| compound | space group | theory | volume [Å³ per atom] |
|---|---|---|---|
| LiScAl2 | P4/mmm | r2SCAN+rVV10 | 17.6 |
| CsCuZnTe2 | I-4m2 | HSE06 hybrid DFT | 30.6 |
| LaSc3C3 | R3c | HSEsol | 15.0 |
| TeSe2 | P-3m1 | vdW-DF-cx | 26.3 |
| La3PS2 | Immm | r2SCAN meta-GGA | 26.3 |
| InGa2N3 | Imm2 | r2SCAN+rVV10 | 12.6 |
| KBaTiNbO6 | Pmn21 | r2SCAN meta-GGA | 13.0 |
| TlPbCuSiO4 | Pc | r2SCAN+U | 16.5 |